Computed values

* PtSbSe [P213]: r²SCAN Poisson's ratio (Voigt–Reuss–Hill average) 0.331, longitudinal sound speed in the polycrystalline material 4.022 km s⁻¹, transverse wave speed c_T in a polycrystalline solid 2.021 km s⁻¹, Debye temperature Θ_D from the average sound velocity 241.8 K
* In [Pa-3, No. 205]: HSE12s mean density of states in a window of roughly ±0.2 eV centred on E_F 0.447 states/eV per atom
* ZrNbSi2As2 [P4mm, No. 99]: PBEsol (remark: without LO-TO splitting) ω_max(Γ) 384 cm⁻¹
* Rb2SrZn2S4 [C2/m], on the lattice of Cs2SrZn2S4: RS-DDH calculated band gap E_g 3.82 eV
* AlInS2 [R3m, No. 160]: PBEsol ΔH_f -0.80 eV per atom
* CdLa2MnO6 [R3, No. 146], R3 atomic arrangement with 43% mixed pairs: r²SCAN magnetization M 0.30 μB per atom
* Al2Ga2STe5 [Cm]: SevenNet-l3i5 (machine-learned potential) bulk modulus K 23 GPa
* Zn4HgO5 [I4/m, No. 87]: SevenNet-0 (machine-learned potential) Voigt–Reuss–Hill shear modulus 33.65 GPa, E_VRH 92.68 GPa, c11 143.5 GPa, c12 99.28 GPa, c13 160.1 GPa, c33 261.0 GPa
* In2AlGa3Se6 [P-1, No. 2], P-1 atomic arrangement with 40% mixed pairs: LDA (remark: doubtful: it includes the strain energy of another functional's geometry) energy per atom referenced to the Cm atomic arrangement 0.592 meV per atom
* AgZnAs [P63mc, No. 186]: PBEsol calculated band gap E_g 0.00 eV
* CsGeO6I [P312]: HSE06 volume per atom 16.8 Å3/atom
* Fe2Pt3Ni2 [Cm], -3% biaxial strain in the (010) plane: PET-OMat-S (machine-learned potential) energy difference ΔE with respect to the unstrained lattice 25.91 meV per atom, half-trace of the in-plane stress tensor (compression negative) -9.997 GPa
* ReFeGe [P63/mmc, No. 194]: rSCAN (remark: doubtful: it includes the strain energy of another functional's geometry) ΔH_f 0.31 eV per atom
* Sc3Cu2Li [P4/mmm, No. 123], cell parameters taken from Sc3Cu2Zn: r²SCAN average nearest-neighbour interatomic distance 2.791 Å, average distance from the Li site to its 8 nearest neighbors 2.943 Å
* ZrPd2Ge3 [I4/mmm, No. 139]: r²SCAN density ρ 8.213 g/cm^3, average nearest-neighbour interatomic distance 2.524 Å, lattice parameter a 4.070 Å, cell parameter along the c axis 25.48 Å, avg. 1NN shell distance (Pd site) 2.452 Å
* C52H32N6 [P-1]: PBEsol+D3(BJ) calculated minimum direct band gap 1.395 eV
* Ga4BP5 [R3m], at 3 GPa: PBEsol hole eff. mass (directional harmonic avg.) 0.232 mₑ
* YAgCuPb [F-43m]: PBEsol volume per atom 20.1 Å3/atom
* Sr2MoO5 [I4mm], on the lattice of Ba2MoO5: HSE06 (remark: doubtful) hole eff. mass (directional harmonic avg.) 3.733 mₑ
* Li2ZnBr2I2 [P1]: PBEsol ΔH_f -1.24 eV per atom
* HgZn3SSe3 [Cm, No. 8], biaxially strained by -1.2% in the (001) plane: PET-OMat-S (machine-learned potential) volume per atom 24.0 Å3/atom
* Na3ClBr2 [P-3m1]: HSEsol+SOC calculated band gap E_g 5.20 eV
* Zr4ZnCdN [P-1, No. 2]: SOGGA (remark: doubtful: it includes the strain energy of another functional's geometry) ΔH_f -0.70 eV per atom
* Sr4Sb2S [I4/mmm, No. 139]: HSE06 calculated band gap E_g 1.46 eV